DFT results

r2SCAN gives a free-standing 0.7 nm thick (110) film of Nb (No. 229) (slab of 3 atomic layers, ordered O adlayer (6.4 atoms/nm²) on the top surface, 300 K, transport along [001]) (remark: not checked against measurements) a ballistic conductance per unit width at E − EF = -0.2 eV of 10.9 G₀/nm, a ballistic conductance per unit width at E − EF = -0.1 eV of 11.6 G₀/nm, a ballistic conductance per unit width at E − EF = +0.1 eV of 10.6 G₀/nm and a ballistic conductance per unit width at E − EF = +0.2 eV of 10.5 G₀/nm.

PBEsol + non-self-consistent spin-orbit coupling on rescaled r2SCAN geometries predicts that a free-standing 3.11 nm thick (0001) film of Pt2Al3 (No. 164) (atomic layers: 30, termination: Al on Pt (both faces), unrelaxed first interlayer spacing: 0.97 Å, temperature: 300 K, current direction: [11-20]) (remark: not checked against measurements) has a G_ball/W of 19.0 G₀/nm, a ballistic conductance normalised to cross-sectional area of 0.474 ×10¹⁵ S/m², a per-area ballistic conductance ratio (G/A)/(G/A)_bulk of 0.992 and a CRTA conductivity divided by the bulk value at identical τ of 0.928.

RPBE on rescaled r2SCAN geometries predicts that a free-standing 2.84 nm thick (111) film of Al2Sc (No. 227) (atomic layers: 25, termination: Al on Sc (both faces), unrelaxed first interlayer spacing: 1.64 Å, temperature: 300 K, current direction: [1-21]) (remark: not checked against measurements) has a G_ball/W of 15.2 G₀/nm, a ballistic conductance normalised to cross-sectional area of 0.410 ×10¹⁵ S/m², a per-area ballistic conductance ratio (G/A)/(G/A)_bulk of 0.766 and a CRTA conductivity divided by the bulk value at identical τ of 0.633.

r2SCAN gives a free-standing 1.28 nm thick (0001) film of WC (No. 187) (thickness 9 atomic layers, two W-terminated surfaces, plus an ordered top-side O adlayer, areal density 6.8 at./nm², T = 300 K, I ∥ [11-20]) (remark: not checked against measurements) a ballistic conductance per unit width at E − EF = -0.2 eV of 5.87 G₀/nm, a ballistic conductance per unit width at E − EF = -0.1 eV of 5.89 G₀/nm, a ballistic conductance per unit width at E − EF = +0.1 eV of 5.33 G₀/nm and a ballistic conductance per unit width at E − EF = +0.2 eV of 4.81 G₀/nm.

PBEsol on rescaled r2SCAN geometries predicts that a free-standing 1.1 nm thick (110) film of Os2Al3 (No. 139) (number of atomic layers: 5, T: 300 K, transport axis: [1-10]) (remark: not checked against measurements) has a G_ball/W of 8.06 G₀/nm, a ballistic conductance normalised to cross-sectional area of 0.569 ×10¹⁵ S/m², a per-area ballistic conductance ratio (G/A)/(G/A)_bulk of 0.982 and a CRTA conductivity divided by the bulk value at identical τ of 0.558.

PBEsol on rescaled r2SCAN geometries gives a free-standing 2.35 nm thick (112) film of Al3Hf (No. 139) (TiAl3-type structure, 10 atomic layers, 300 K, conduction along [1-10]) (remark: not checked against measurements) a G_ball/W of 9.06 G₀/nm, a ballistic conductance normalised to cross-sectional area of 0.299 ×10¹⁵ S/m², a per-area ballistic conductance ratio (G/A)/(G/A)_bulk of 0.647 and a CRTA conductivity divided by the bulk value at identical τ of 0.368.

RPBE on rescaled r2SCAN geometries predicts that a free-standing 2.85 nm thick (001) film of TaP (I41md) (20 atomic layers, unlike faces with the top one Ta-terminated, 300 K, current along the more conductive in-plane <100> axis) (remark: not checked against measurements; functionals differ widely on its moments) has a ballistic conductance per unit width at E − EF = -0.2 eV of 14.4 G₀/nm, a ballistic conductance per unit width at E − EF = -0.1 eV of 12.0 G₀/nm, a ballistic conductance per unit width at E − EF = +0.1 eV of 7.80 G₀/nm and a ballistic conductance per unit width at E − EF = +0.2 eV of 6.92 G₀/nm.

PBEsol on rescaled r2SCAN geometries predicts that a free-standing 0.87 nm thick (111) film of TiSi2 (No. 70) (shortest axis a, longest axis c, slab of 14 atomic planes terminated by Si on both sides, cut 0.28 Å above the next Si plane, top face carrying an ordered F layer at 4.4 atoms nm⁻², at 300 K with current in the [10-1] direction) (remark: not checked against measurements) has a ballistic conductance per unit width at E − EF = -0.2 eV of 3.77 G₀/nm, a ballistic conductance per unit width at E − EF = -0.1 eV of 3.87 G₀/nm, a ballistic conductance per unit width at E − EF = +0.1 eV of 3.71 G₀/nm and a ballistic conductance per unit width at E − EF = +0.2 eV of 3.43 G₀/nm.

PBEsol + non-self-consistent spin-orbit coupling on rescaled r2SCAN geometries predicts that a free-standing 0.72 nm thick (0001) film of TaN (No. 187) (thickness 5 atomic layers, two Ta-terminated surfaces, plus an ordered top-side F adlayer, areal density 6.7 at./nm², T = 300 K, I ∥ [1-100]) (remark: not checked against measurements; functionals differ widely on its moments) has a G_ball/W of 4.38 G₀/nm, a ballistic conductance normalised to cross-sectional area of 0.472 ×10¹⁵ S/m², a per-area ballistic conductance ratio (G/A)/(G/A)_bulk of 24.9, a CRTA conductivity divided by the bulk value at identical τ of 24.4 and a ballistic conductance relative to the clean film along the same crystal direction of 0.543.

PBEsol on rescaled r2SCAN geometries predicts that a free-standing 0.41 nm thick (10-11) film of VSi2 (No. 180) (9-layer slab, Si-terminated on both sides, outermost Si–Si interlayer spacing 0.60 Å before relaxation, transport along [11-2-3] at 300 K) (remark: not checked against measurements; very sensitive to the Fermi level) has a G_ball/W of 1.08 G₀/nm, a ballistic conductance normalised to cross-sectional area of 0.206 ×10¹⁵ S/m², a per-area ballistic conductance ratio (G/A)/(G/A)_bulk of 0.440, a CRTA conductivity divided by the bulk value at identical τ of 0.182 and a majority-spin fraction of the ballistic conductance of 47 %.

RPBE on rescaled r2SCAN geometries gives a free-standing 1.7 nm thick (100) film of AuAl2 (Fm-3m) (11 atomic layers, both faces Al-terminated, 300 K, current along [001]) (remark: not checked against measurements) a G_ball/W of 17.8 G₀/nm, a ballistic conductance normalised to cross-sectional area of 0.800 ×10¹⁵ S/m², a per-area ballistic conductance ratio (G/A)/(G/A)_bulk of 1.10 and a CRTA conductivity divided by the bulk value at identical τ of 0.836.

PBEsol + non-self-consistent spin-orbit coupling on rescaled r2SCAN geometries predicts that a free-standing 2.95 nm thick (001) film of NbAs (No. 109) (thickness: 20 atomic layers, termination: asymmetric (Nb on top), top-side adsorbate: ordered F at 8.3 atoms/nm², temperature: 300 K, transport axis: in-plane <100> with the lower conductance) (remark: not checked against measurements) has a ballistic conductance per unit width at E − EF = -0.2 eV of 10.1 G₀/nm, a ballistic conductance per unit width at E − EF = -0.1 eV of 7.79 G₀/nm, a ballistic conductance per unit width at E − EF = +0.1 eV of 4.52 G₀/nm and a ballistic conductance per unit width at E − EF = +0.2 eV of 5.18 G₀/nm.

r2SCAN gives a free-standing 2.39 nm thick (110) film of ScAl (No. 221) (number of atomic layers: 10, T: 300 K, transport axis: [1-10]) (remark: not checked against measurements) a ballistic conductance per unit width at E − EF = -0.2 eV of 11.9 G₀/nm, a ballistic conductance per unit width at E − EF = -0.1 eV of 11.4 G₀/nm, a ballistic conductance per unit width at E − EF = +0.1 eV of 11.9 G₀/nm and a ballistic conductance per unit width at E − EF = +0.2 eV of 12.5 G₀/nm.

r2SCAN predicts that a free-standing 1.75 nm thick (100) film of CoSi (No. 198) (32-atomic-layer slab, both sides Co/Si-terminated and cleaved 0.87 Å above the next Co/Si plane, top side covered by an ordered H overlayer (5.2 atoms nm⁻²), at 300 K, current parallel to the more conductive in-plane <100> axis) (remark: not checked against measurements; magnetic here, unlike the bulk, perhaps spuriously; functionals differ widely on its moments) has a G_ball/W of 4.08 G₀/nm, a ballistic conductance normalised to cross-sectional area of 0.180 ×10¹⁵ S/m², a per-area ballistic conductance ratio (G/A)/(G/A)_bulk of 2.75, a CRTA conductivity divided by the bulk value at identical τ of 3.39, a majority-spin fraction of the ballistic conductance of 63 % and a ballistic conductance relative to the clean film along the same crystal direction of 0.925.

PBEsol on rescaled r2SCAN geometries predicts that a free-standing 1.14 nm thick (10-10) film of Cu2Al3 (P-3m1) (10 atomic layers, both faces Al-terminated, 300 K, current along [1-210]) (remark: not checked against measurements) has a ballistic conductance per unit width at E − EF = -0.2 eV of 10.4 G₀/nm, a ballistic conductance per unit width at E − EF = -0.1 eV of 9.79 G₀/nm, a ballistic conductance per unit width at E − EF = +0.1 eV of 9.31 G₀/nm and a ballistic conductance per unit width at E − EF = +0.2 eV of 10.5 G₀/nm.

PBEsol on rescaled r2SCAN geometries predicts that a free-standing 1.27 nm thick (10-10) film of Ti (No. 194) (10-atomic-layer slab, Ti termination on both sides, each cut 0.85 Å above the adjacent layer, 300 K, current ∥ [1-210]) (remark: not checked against measurements; functionals differ widely on its moments) has a G_ball/W of 12.8 G₀/nm, a ballistic conductance normalised to cross-sectional area of 0.792 ×10¹⁵ S/m², a per-area ballistic conductance ratio (G/A)/(G/A)_bulk of 1.21, a CRTA conductivity divided by the bulk value at identical τ of 0.893 and a majority-spin fraction of the ballistic conductance of 57 %.

PBEsol + non-self-consistent spin-orbit coupling on rescaled r2SCAN geometries gives a free-standing 1.42 nm thick (100) film of Mo3Al (No. 223) (11 atomic planes, Al/Mo termination top and bottom, 300 K, I ∥ less conductive in-plane <100> axis) (remark: not checked against measurements) a ballistic conductance per unit width at E − EF = -0.2 eV of 9.30 G₀/nm, a ballistic conductance per unit width at E − EF = -0.1 eV of 9.98 G₀/nm, a ballistic conductance per unit width at E − EF = +0.1 eV of 10.2 G₀/nm and a ballistic conductance per unit width at E − EF = +0.2 eV of 11.3 G₀/nm.

PBEsol on rescaled r2SCAN geometries gives a free-standing 1.93 nm thick (0001) film of Al3Ir (P63/mmc) (15 atomic layers, both faces Al-terminated and cut 1.32 Å above the next Al/Ir layer, 300 K, current along [11-20]) (remark: not checked against measurements) a ballistic conductance per unit width at E − EF = -0.2 eV of 9.09 G₀/nm, a ballistic conductance per unit width at E − EF = -0.1 eV of 8.64 G₀/nm, a ballistic conductance per unit width at E − EF = +0.1 eV of 8.87 G₀/nm and a ballistic conductance per unit width at E − EF = +0.2 eV of 9.13 G₀/nm.

RPBE on rescaled r2SCAN geometries predicts that a free-standing 0.41 nm thick (100) film of Ta2Si (No. 140) (conduction along [010] at 300 K, 4 layers of atoms, each face ending in silicon) (remark: not checked against measurements) has a G_ball/W of 2.88 G₀/nm, a ballistic conductance normalised to cross-sectional area of 0.538 ×10¹⁵ S/m², a per-area ballistic conductance ratio (G/A)/(G/A)_bulk of 1.34 and a CRTA conductivity divided by the bulk value at identical τ of 1.07.

RPBE on rescaled r2SCAN geometries predicts that a free-standing 0.48 nm thick (110) film of ZrSi2 (No. 63) (8-layer slab, Si-terminated on both sides, outermost Si–Si interlayer spacing 0.37 Å before relaxation, transport along [1-10] at 300 K) (remark: not checked against measurements; partly reconstructed from the ideal cut) has a ballistic conductance per unit width at E − EF = -0.2 eV of 1.73 G₀/nm, a ballistic conductance per unit width at E − EF = -0.1 eV of 1.81 G₀/nm, a ballistic conductance per unit width at E − EF = +0.1 eV of 2.01 G₀/nm and a ballistic conductance per unit width at E − EF = +0.2 eV of 2.31 G₀/nm.

r2SCAN gives a free-standing 0.64 nm thick (110) film of Nb3Al (No. 223) (atomic layers: 7, termination: Nb on Al (both faces), unrelaxed first interlayer spacing: 0.92 Å, temperature: 300 K, current direction: [001]) (remark: not checked against measurements) a ballistic conductance per unit width at E − EF = -0.2 eV of 5.48 G₀/nm, a ballistic conductance per unit width at E − EF = -0.1 eV of 4.54 G₀/nm, a ballistic conductance per unit width at E − EF = +0.1 eV of 3.79 G₀/nm and a ballistic conductance per unit width at E − EF = +0.2 eV of 3.60 G₀/nm.

PBEsol on rescaled r2SCAN geometries gives a free-standing 1.11 nm thick (10-10) film of Ni2Al3 (No. 164) (conduction along [1-210] at 300 K, 10 layers of atoms, each face ending in aluminum) (remark: not checked against measurements) a ballistic conductance per unit width at E − EF = -0.2 eV of 7.42 G₀/nm, a ballistic conductance per unit width at E − EF = -0.1 eV of 6.85 G₀/nm, a ballistic conductance per unit width at E − EF = +0.1 eV of 7.01 G₀/nm and a ballistic conductance per unit width at E − EF = +0.2 eV of 7.95 G₀/nm.

PBEsol on rescaled r2SCAN geometries gives a free-standing 3.12 nm thick (001) film of WSi2 (I4/mmm) (24 atomic layers, both faces Si-terminated and cut 1.29 Å above the next W layer, 300 K, current along [010]) (remark: not checked against measurements) a ballistic conductance per unit width at E − EF = -0.2 eV of 12.2 G₀/nm, a ballistic conductance per unit width at E − EF = -0.1 eV of 10.1 G₀/nm, a ballistic conductance per unit width at E − EF = +0.1 eV of 9.37 G₀/nm and a ballistic conductance per unit width at E − EF = +0.2 eV of 11.1 G₀/nm.

PBEsol on rescaled r2SCAN geometries gives a free-standing 1.05 nm thick (10-11) film of Re (No. 194) (10-atomic-layer slab, Re termination on both sides, each cut 0.35 Å above the adjacent layer, 300 K, current ∥ [1-210]) (remark: not checked against measurements) a G_ball/W of 15.0 G₀/nm, a ballistic conductance normalised to cross-sectional area of 1.11 ×10¹⁵ S/m², a per-area ballistic conductance ratio (G/A)/(G/A)_bulk of 0.961 and a CRTA conductivity divided by the bulk value at identical τ of 0.759.